Calculated properties

Formula	Symmetry	Method	Result
tetragonal YMg₃Au₄	P4/mmm	DFT (r2SCAN)	ratio of absorption cross-section to particle volume for a small sphere suspended in water at wavelengths of 400 to 700 nm 26 μm²/μm³; ratio of absorption cross-section to particle volume for a small sphere suspended in water at wavelengths of 700 to 1350 nm 2.4 μm²/μm³
triclinic CsPuH₂Br₈	P-1	r2SCAN+rVV10	volume 30.6 A^3/atom
tetragonal CaZn₂AlSi	I-4m2	DFT (r2SCAN)	g(EF) 0.17 per eV per atom
Sc2MoCr	P4mm	DFT (r2SCAN)	elastic tensor component C11 176 GPa; elastic tensor component C12 12.7 GPa; elastic tensor component C13 48.5 GPa; elastic tensor component C33 116 GPa; elastic tensor component C44 44.2 GPa; elastic tensor component C66 24.0 GPa